{"compound": "CaPtAl3", "space_group": "Pnma", "method": "r2SCAN meta-GGA", "interband ε2 (0.5 eV)": 45, "interband ε2 (0.75 eV)": 55, "interband ε2 (1 eV)": 41, "interband ε2 (1.25 eV)": 28, "interband ε2 (1.5 eV)": 22, "interband ε2 (2 eV)": 18}
{"compound": "V2WIr3", "space_group": "P4/mmm", "method": "r2SCAN meta-GGA", "absorption of a small sphere in water (400 to 700 nm) [μm²/μm³]": 7.5, "absorption of a small sphere in water (700 to 1350 nm) [μm²/μm³]": 4.8}